DFT results

| Formula | System | Theory | Remark | Result |
|---|---|---|---|---|
| dried amorphous SiO2, with strained, exposed Si and 1.4 free OH per nm² | O atom (bonded to C and Si, and to Si of the surface; O-C 1.43 Å, O-Si 1.85 Å, O-surface Si 1.87 Å) of intact adsorbed Si(nPr)(OMe)3, coverage 0.69 per nm² | HSE06 ΔSCF on r²SCAN+rVV10 geometries | its lab check passed, but had no case like this; one small patch, and a learned potential made the glass; the surface is metastable, as it has a lower form | O 1s core-level binding energy (CLBE, from the surface's pre-adsorption vacuum level, aligned to one measured peak) 539.00 eV; O 1s BE shift from the substrate signal 0.84 eV |
| OH-terminated m-ZrO2(-111) (4.5 bridging OH nm⁻²) | surface O atom (bonded to H and Zr, and to Hf of the adsorbate; 0.8 Å above the adsorbate-free surface's top heavy atom) beside reacted Hf(NEtMe)4 (turned into C12H33HfN4 (with H from the slab, on O and Zr)), surface coverage 0.75 nm⁻² | HSE06 ΔSCF on r²SCAN+rVV10 geometries | its lab check passed, but had no case like this; other products may be lower | O 1s core-level binding energy (CLBE, from the surface's pre-adsorption vacuum level, aligned to one measured peak) 536.11 eV; O 1s BE shift from the substrate signal 1.48 eV |
| hydroxylated monoclinic HfO2(-111) surface (2.3 terminal OH/nm², 2.3 bridging OH/nm²) | surface O atom (bonded to 3 Hf, and to Si of the adsorbate; 1.0 Å below the adsorbate-free surface's top heavy atom) beside reacted SiCl4 (split into Cl3Si (on Hf and O) and Cl (on Hf)), surface coverage 0.76 nm⁻² | PBEsol ΔSCF on r²SCAN+rVV10 geometries | its lab check passed, but had no case like this; other products may be lower | O 1s core-level binding energy (CLBE, from the surface's pre-adsorption vacuum level, aligned to one measured peak) 536.25 eV; O 1s BE shift from the substrate signal 0.90 eV |
| adsorbate-free Ir (111) facet | O atom (bonded to N, and to Ir of the surface) of intact adsorbed N2O, surface coverage 0.98 nm⁻² | RPBE ΔSCF on r²SCAN+rVV10 geometries | at best metastable, as a reacted form is lower | O 1s XPS peak position on a Fermi-referenced binding-energy scale calibrated with one measured line 530.44 eV |
| O(2×2)/Ru(0001) surface with hcp-site O at 1/4 ML coverage | surface O atom (bonded to 3 Ru, and to Si of the adsorbate; 0.4 Å above the adsorbate-free surface's top heavy atom) beside the adsorbed product of the step SiMe3(NMe2) → SiMe3* + NMe2*, surface coverage 0.99 nm⁻² | RPBE ΔSCF on r²SCAN+rVV10 geometries | its lab check passed, but had no case like this; the product may have lower forms | O 1s XPS peak position on a Fermi-referenced binding-energy scale calibrated with one measured line 530.79 eV |
| stack of HfO2 (monoclinic, (010) orientation) between TiN(001) electrodes with its oxygen content raised by 3.7 atoms/nm² | O atom (bonded to 1 Ti at 1.92 Å and 3 Hf at 2.19 to 2.43 Å; bonded to the added Ti; 4.2 Å into the monoclinic HfO2(010) from the electrode's outer plane) at Ti on Hf's site (3.2 Å into the monoclinic HfO2(010) from the electrode's outer plane) in a stack | PBEsol ΔSCF on r²SCAN geometries | atoms' shifts narrowly missed their lab check; one small model of the interface; the oxide's binding energies are probably too high | Fermi-level-referenced O 1s binding energy (calibrated with one measured line) 531.20 eV |
| bare (0001) surface of α-Al2O3 | surface O atom (bonded to 3 Al, and to Al of the adsorbate; 0.2 Å below the adsorbate-free surface's top heavy atom; one of 3 alike) beside intact adsorbed AlMe3, surface coverage 0.73 nm⁻² | HSE06 ΔSCF on r²SCAN+rVV10 geometries | its lab check passed, but had no case like this; at best metastable, as a reacted form is lower | O 1s core-level binding energy (CLBE, from the surface's pre-adsorption vacuum level, aligned to one measured peak) 536.16 eV; O 1s BE shift from the substrate signal 0.92 eV |
| bare a-InGaZnO4 | surface O atom (bonded to 3 Zn, and to Ga of the adsorbate; 1.7 Å below the adsorbate-free surface's top heavy atom) beside reacted GaEt3 (split into C4H10Ga (on O) and C2H5 (on Ga)), surface coverage 0.86 nm⁻² | r²SCAN ΔSCF on r²SCAN+rVV10 geometries | its lab check passed, but had no case like this; one small patch, and a learned potential made the glass; other products may be lower | O 1s core-level binding energy (CLBE, from the surface's pre-adsorption vacuum level, aligned to one measured peak) 536.03 eV; O 1s BE shift from the substrate signal -0.01 eV; ΔBE_initial(O 1s) vs. substrate peak 0.00 eV; final-state contribution to the O 1s core-level shift relative to the substrate peak -0.01 eV |